Within PBE, CoMnNiPt (Pmmm) is found to have a longest Ni bond length in the first coordination shell of 2.625 Å.

Measurements on Si (Fd-3m) at ambient pressure find a smallest direct gap of 3.4 eV (298 K, at Γ). Si-I (pressure: 1.5 GPa) was studied in PBE0, where its calculated minimum vertical band gap equals 4.030 eV.

Ag5In3O4 (C2/m) was studied in PBEsol, where its V/N equals 18.4 Å³ per atom.

Co9Fe (Amm2) was studied in PBE, where its E_form equals 0.02 eV atom⁻¹.

Within PBE0@PBE, a sheet of Pb2SSe (in-plane ε_xx = ε_yy = +0.75%) (remark: doubtful) is found to have an ionisation energy of 5.01 eV.

Within PBEsol, CrTiHfN3 (Imm2) is found to have a V/N of 9.8 Å³ per atom.

Ru2TaTi (P4/mmm) (+1% strain applied along the [001] axis) was studied in PBE (remark: without LO-TO splitting), where its ω_max(Γ) equals 269 1/cm.

AlClLiN (R3m) was studied in LDA, where its V/N equals 11.7 Å³ per atom.

Within LDA, MgO4Zn3 (Pm) (under +3% shear between [100] and [001]) is found to have a m_e* of 0.20 m0.

TeI2 (P42/mnm) (on the lattice of SeI2) was studied in r2SCAN+D3(BJ), where its ⟨d_NN⟩ equals 2.962 Å and its ⟨d_NN⟩ (Te site, 4-fold coordination) equals 2.962 Å.

simple cubic Sb was studied in LDA, where its average Fermi velocity equals 15.65 10⁵ m/s.

wurtzite CdSe (-0.75% (0001) biaxial strain) was studied in vdW-DF-C09, where its E_strain equals 0.754 meV per atom and its average in-plane stress (tensile positive) equals -0.568 GPa.